| formula | space group | case | functional | remark | result |
|---|---|---|---|---|---|
| amorphous SiO₂ with a surface OH density of 4.1 nm⁻² | - | band of the O-H stretch of weakly hydrogen-bonded OH bonded to Hf and Si (one mode per cell) at the reacting site after the step O-H* + O-Hf(OMe)3* → (O)2Hf(OMe)2* + MeOH (earlier: Hf(OMe)4 monomer binds at O-H and loses OMe as MeOH), 1.5 nm² supercell | PBEsol | such values missed their lab check in r2SCAN+rVV10; one small patch, and a learned potential made the glass; the product may have lower forms | ν̃_harm 3553 cm⁻¹ |
| TiSi₂ | #180 | C40-type, sheared along [011̄0] on the (0001) plane, remaining stresses relaxed to zero | r2SCAN | - | bond length d of the most stretched Si–Si pair at a shear strain of 0% 2.552 Å; bond length d of the most stretched Si–Si pair at a shear strain of 1.4% 2.557 Å; bond length d of the most stretched Si–Si pair at a shear strain of 3.5% 2.565 Å; bond length d of the most stretched Si–Si pair at a shear strain of 7% 2.582 Å; bond length d of the most stretched Si–Si pair at a shear strain of 10.5% 2.605 Å; bond length d of the most stretched Si–Si pair at a shear strain of 14% 2.638 Å |
| B- and P-doped silica glass with B:P:Si = 3:2:14 (simulated as Si₂₈B₆P₄O₇₅) | - | reaction B-O + HBr → B-Br + H-O of one molecule with one B-O bond, single typical bond, r = 1.38 Å, nearest neighbors 3 O for the attacked B and 1 B + 1 P for the leaving O, θ = 142° at that O, molecule alongside but not yet reacted | r2SCAN+rVV10 | the glass is a bond-switching model | attacked-B Bader charge 2.43 e; net Bader charge on the departing O -1.59 e; AIM charge on the bromine atom from the reactant molecule -0.14 e; Bader charge q(H) of the transferred atom 0.17 e |
| reaction Al(iPr-amd)(CH3)* → Al(CH3)* + iPr-amd* on Al/Cu-terminated θ-CuAl2(101) | - | iPr-amd: N,N'-diisopropylacetamidinate | harmonic transition-state theory on rev-vdW-DF2 | this method missed its lab check on barriers; the surface itself rearranges | 200 °C forward rate constant, log10(k/s⁻¹) -1.7; 300 °C forward rate constant, log10(k/s⁻¹) 0.7; 400 °C forward rate constant, log10(k/s⁻¹) 2.4; log10(k_rev/s⁻¹) at 300 °C, per site at unit coverages 2.7 |
| Si(110) surface with all other sites capped by H | - | band of the Si-H stretch of SiH bonded to Ge and two Si (one mode per cell) beside the reacting site before the step BH3(g) → BH2* + H* (at two bonded surface atoms (bare Ge and bare Ge)), 1.3 nm² supercell | PBEsol | - | mean bond distance of the stretching bonds 1.513 Å |
| rock-salt PbS | - | Gd substitutional on Pb (Gd_{Pb}) | DD-RSH-CAM | - | minimum Gd–S interatomic distance in charge state +1 2.80 Å; Gd dopant offset from the lattice site at q = +1 0.00 Å |
| polar orthorhombic (Pca21) Hf0.75Zr0.25O2 with Ba on 6.25% of the cation sites and compensating vacancies on 3.12% of the O sites | - | stress-free, one quasi-random Hf23Zr7Ba2O62 cell | r2SCAN+rVV10 | - | mean static k value at fixed strain 22.3; clamped static relative permittivity along a (long axis) 20.4; constant-strain static dielectric constant, b-axis component 22.4; static dielectric constant along the polar c axis at fixed strain 24.2 |
| amorphous In₂O₃ with an amorphous HfO₂ overlayer | - | O atom (bonded to 4 Hf at 2.05 to 2.64 Å; 3.0 Å from the defect's centre; 5.6 Å into the amorphous HfO2 from the other interface) at an O vacancy with added F (charge +1; 5.5 Å into the amorphous HfO2 from the interface) in a stack | HSE06 | one small model of the interface | O IAO charge (ground state) -0.77 e |
| hydroxylated monoclinic HfO2(-111), with 2.3 terminal OH and 2.3 bridging OH per nm² | - | surface Hf atom (bonded to 6 O, and to O of the adsorbate; 1.8 Å below the adsorbate-free surface's top heavy atom; one of 2 alike) beside reacted 2,2,6,6-tetramethyl-3,5-heptanedione (enol) (split into C11H19O2 (on Hf) and H (on O)), coverage 0.57 per nm² | r2SCAN ΔSCF on r2SCAN+rVV10 geometries | its lab check passed, but had no case like this; other products may be lower; less sure for a transition metal in a compound | ΔBE(Hf 4f7/2) vs. the substrate peak 0.12 eV; initial-state Hf 4f7/2 chemical shift referenced to the substrate signal 0.10 eV; final-state contribution to the Hf 4f7/2 core-level shift relative to the substrate peak 0.02 eV |
| Cu 5-atom cluster supported on TiN(111) with a complete F layer occupying the next layer of N sites | - | most stable structure located, not reacted with the substrate | PBEsol | the same calculation in r2SCAN+rVV10 missed its lab check; the intact adatom is only metastable; a cluster changed between flat and heaped in this method; an idealized termination; the flat form isn't level | E_b/n relative to isolated adatoms (positive = attractive) 1.85 eV; ΔE for detaching one adatom to infinite separation on the surface 2.43 eV |
| Co | #194 | unsupported (112̄0) film with a thickness of 1.1 nm, made, thickness of 9 atomic planes | PBEsol | - | separation of atomic planes 1 and 2 from the top after relaxation 1.096 Å; separation of atomic planes 2 and 3 from the top after relaxation 1.272 Å; separation of atomic planes 3 and 4 from the top after relaxation 1.225 Å |
| wurtzite Al0.67Sc0.33N with Ti on 8.33% of the cation sites and C on 8.33% of the anion sites | - | stress-free, one quasi-random Al28Sc16Ti4C4N44 cell, uniform polarization reversal through the layered hexagonal structure | LDA | not checked against measurements | switching barrier E_b 27.0 meV per formula unit; energy difference between the reversed and initial states at fixed dopant positions 21.2 meV per formula unit; spontaneous polarisation along c, taken as half the switched charge 90.0 μC cm⁻² |
| amorphous In-Ga-Zn-O (In:Ga:Zn = 1:4:1) | - | In atom (neighbours O at 2.18, 2.20, 2.21, 2.26 and 2.47 Å; H at 1.78 Å; nearest metal Zn at 3.24 Å; 1.78 Å from the defect) at an O vacancy holding two H (charge 0; as two H on metals; the missing O was bonded to 1 In, 1 Ga and 1 Zn; nearest metals Zn at 2.1 Å, Ga at 2.2 Å, In at 2.6 Å, Ga at 2.8 Å and Zn at 3.1 Å) | HSE06 on r2SCAN geometries | such values missed their lab check, which had only other elements; a learned potential made the glass | ¹¹⁵In NMR quadrupolar coupling parameter C_Q -338 MHz; EFG asymmetry parameter η 0.50 |
| amorphous In-Ga-Zn-O (In:Ga:Zn = 1:2:1) | - | Zn atom (neighbours O at 2.01, 2.04 and 2.13 Å; H at 1.76 Å; nearest metal Ga at 2.69 Å; 1.72 Å from the defect) at an O vacancy holding one H (charge 0; as H on metal; the missing O was bonded to 2 Ga and 1 Zn; nearest metals Zn at 1.7 Å, Ga at 1.9 Å, Ga at 1.9 Å, Ga at 3.1 Å and Zn at 3.3 Å) | LAK on r2SCAN geometries | not checked against measurements; a learned potential made the glass; it may ionize in a larger cell; the isotropic part lacks core polarization; this form is never the stable one in HSE06 | ⁶⁷Zn Fermi contact coupling constant 138 MHz; smallest-magnitude principal value of the ⁶⁷Zn hyperfine tensor 129 MHz; ⁶⁷Zn hyperfine tensor eigenvalue of second-largest magnitude 132 MHz; largest-magnitude principal value of the ⁶⁷Zn hyperfine tensor 153 MHz |
| Lu₂Ni₂Al | #71 | - | LAK | not checked against measurements | Sharvin conductance per unit area through the (001) plane 0.526 ×10¹⁵ S/m²; Sharvin conductance per unit area through the (100) plane 0.671 ×10¹⁵ S/m²; Sharvin conductance per unit area through the (010) plane 0.343 ×10¹⁵ S/m²; Sharvin conductance per unit area through the (110) plane 0.592 ×10¹⁵ S/m²; Sharvin conductance per unit area through the (101) plane 0.686 ×10¹⁵ S/m²; Sharvin conductance per unit area through the (011) plane 0.406 ×10¹⁵ S/m² |
| cubic In₂O₃ | - | N-N pair (N_{O}–N_{O}), charge +3, C2 symmetry, local vibrational mode: the only one, mainly a stretch of N-N | r2SCAN | its lab check passed, but had no case like this | ν_harm 1827 cm⁻¹; harmonic LVM frequency (defect nitrogen pair as ¹⁵N¹⁵N instead of ¹⁴N¹⁴N) 1765 cm⁻¹ |
| copper grain boundary diffusion in fcc iridium at the Σ9 (221)[11̄0] symmetric tilt GB | - | - | RPBE | the same calculation in r2SCAN missed its lab check | solute segregation energy from the preferred site in bulk iridium (negative for binding) -0.20 eV |
| zinc-blende GaAs | - | Si-Cu pair (Si_{Ga}–Cu_{Ga}), most stable configuration of each charge state | r2SCAN | - | lowest principal elastic dipole moment at charge 0 (positive sign: defect expands the lattice) -7.8 eV; intermediate eigenvalue of the elastic dipole tensor in charge state 0 (positive for lattice expansion) -2.5 eV; elastic dipole tensor, max. principal value (q = 0, > 0 for expansion) -1.4 eV |
| bulk GaF₃ crystal | R-3c | etch reaction GaF3(s) + 2 CH3CN(g) → GaF3(CH3CN)2(g) | ωB97M-V//r2SCAN+rVV10 | only r2SCAN+rVV10 has a lab check's verdict | overall energy of reaction per atom etched 1.14 eV |
| the reaction SiH3Cl* → SiH3* + Cl* on Si-terminated tetragonal MoSi2(112) precovered with 5.6 I per nm² | - | 1.24 nm² cell | RPBE//rev-vdW-DF2 | not checked against measurements; the surface itself rearranges; the search may have missed a lower arrangement of the layer | reaction energy relative to isolated adsorbed species, without coadsorbate interactions 1.43 eV |
| bare β-Ga2O3(010) | - | ordered monolayer of the thiol C18H38S (R-SH → RS* + H*, R = octadecyl, H* on a surface anion), 2.91 molecules per nm², 2 per cell | rev-vdW-DF2 | not checked against measurements; the uncoated surface has a lower, rebuilt form | energy of reaction per attached molecule starting from the unfunctionalised substrate and the gas (negative if downhill) -3.73 eV; reaction energy per unit area relative to the uncoated surface and gas-phase molecules (negative = favorable) -10.9 eV/nm² |
| ring fragment cyclo[C(CH₃)CH₂CH₂CH₂CH] on Al-terminated D0_23-ZrAl₃(110) | - | - | RPBE//rev-vdW-DF2 | the same calculation in rev-vdW-DF2 missed its lab check | surface binding energy of the adsorbate, E_b (negative if bound) 0.15 eV; formation energy referenced to gas-phase CH₄ and H₂ 6.13 eV |
| host oxygen atom close to the amorphous Al₂O₃/SnO(001) interface | - | 3.8 Å into the amorphous Al2O3 from interface 1, total charge +1, reaction: O-H → H on another O, sought towards the channel's middle | r2SCAN+rVV10 | one path at one site in one model; only H's modes are counted; not checked against measurements | ΔZPE of the forward barrier for H -0.119 eV; zero-point energy correction to the forward activation energy, with deuterium -0.084 eV; ZPE(transition state) − ZPE(final state) for hydrogen -0.099 eV; zero-point energy correction to the reverse barrier for deuterium -0.070 eV; ΔZPE of reaction for H -0.020 eV; ΔZPE of reaction for D -0.014 eV |
| single Pt atom adsorbed on Ti(0001) at a biaxial strain of −1.5% | - | - | transition-state theory on RPBE with PBEsol's prefactor | not checked against measurements | per-path rate constant for hopping in the lowest-barrier direction at 25 °C 2.2e+08 s⁻¹; per-path rate constant for hopping in the lowest-barrier direction at 100 °C 1.4e+09 s⁻¹; per-path rate constant for hopping in the lowest-barrier direction at 250 °C 1.1e+10 s⁻¹; per-path rate constant for hopping in the lowest-barrier direction at 400 °C 3.6e+10 s⁻¹ |